Simulation summary

Within DFT (r2SCAN), the 96 O atoms in amorphous InGaZnO4 of low density (4.75 g/cm³) (defect-free, quenched sample 8) (remark: not checked against measurements; a learned potential made the glass) is found to have an initial-state O 1s BE shift vs. the overall O mean, averaged over the 7 atoms with 2 Ga and 1 Zn nearest neighbors of 0.16 eV, an initial-state O 1s BE shift vs. the overall O mean, averaged over the 10 atoms with 1 Ga and 2 Zn nearest neighbors of -0.13 eV, an initial-state O 1s BE shift vs. the overall O mean, averaged over the 17 atoms with 2 In and 1 Ga nearest neighbors of 0.01 eV, a mean initial-state O 1s BE of the 5 atoms with a first shell of 2 In, 1 Ga and 1 Zn minus that of all O atoms of 0.27 eV, an initial-state O 1s BE shift vs. the overall O mean, averaged over the 6 atoms with 2 In and 1 Zn nearest neighbors of -0.37 eV and an initial-state O 1s BE shift vs. the overall O mean, averaged over the 4 atoms with 2 In and 2 Zn nearest neighbors of -0.11 eV.